Simulation summary

According to SG4, the (010) face of CdHg2S2Se (space group Cmc2_1, #36) (3.6 Å film) (remark: doubtful: it includes the strain energy of another functional's geometry) has a specific surface energy of 0.16 J/m².
At the EAM (force field) level, the (110) surface of WPt2Cu (space group P4/mmm) (5.9 Å film) shows a specific surface energy of 2.26 J/m².
According to optB86b-vdW, the (100) face of NNbZr (space group P4/nmm, #129) (8.2 Å film) (remark: doubtful: it includes the strain energy of another functional's geometry) has a specific surface energy of 2.61 J/m².
At the r²SCAN level, the (110) surface of Pb2SSe (space group P4/nmm) (12.3 Å film) shows a specific surface energy of 0.18 J/m².